Simulation summary

* CuZnVO4 (R-3): r²SCAN+U enthalpy of formation -1.79 eV per atom
* Hg3Cd5As4Br4 (P2/m, #10): r²SCAN+rVV10 enthalpy of formation -0.43 eV per atom
* CdZnSb4 (P2_12_12_1, #19): r2SCAN meta-GGA enthalpy of formation -0.07 eV per atom
* Tl2Ti2O7 (P4_32_12, #96): r2SCAN meta-GGA enthalpy of formation -2.12 eV per atom
* LaAlO (P4/nmm, #129): r2SCAN meta-GGA enthalpy of formation -2.04 eV per atom
* Se2S (P2/c, #13): r2SCAN meta-GGA enthalpy of formation 0.05 eV per atom
* Co2Si3P (P-4m2, #115): r2SCAN meta-GGA enthalpy of formation -0.37 eV per atom
* Zr3TaN4 (Pm-3m, #221): r2SCAN meta-GGA enthalpy of formation -1.68 eV per atom
* GdWN3 (Pna2_1, #33): r2SCAN meta-GGA enthalpy of formation -1.16 eV per atom
* Zr6TaN7 (R-3, #148): r2SCAN meta-GGA enthalpy of formation -1.80 eV per atom
* ZnSi3SbAs (P-3m1, #164): r²SCAN+rVV10 enthalpy of formation 0.01 eV per atom
* CaZn9Si2 (I4_1/amd, #141): r2SCAN meta-GGA enthalpy of formation -0.04 eV per atom